Computed values

When one impact of a neutral 75 eV Ar atom on p(2×2) asymmetric-dimer model of clean Si(100) (normal incidence, aimed at a point 0.1 Å from the middle of the widest gap between the top atoms, trajectory passing 2.00 Å from a Si atom 1.4 Å below the top and 0.10 Å from a Si atom 2.7 Å below the top, slab at 0 K, depth measured down from the host's highest atom, negative above it) is calculated with r²SCAN molecular dynamics (remark: one trajectory, not a mean), the kinetic energy of the slab (at 0.7 fs) is 0.00 eV, the kinetic energy of the slab (at 4.1 fs) is 0.00 eV, the kinetic energy of the slab (at 7.5 fs) is 0.00 eV, the kinetic energy of the slab (at 10.9 fs) is 0.01 eV, the kinetic energy of the slab (at 14.4 fs) is 0.06 eV and the kinetic energy of the slab (at 18 fs) is 0.61 eV.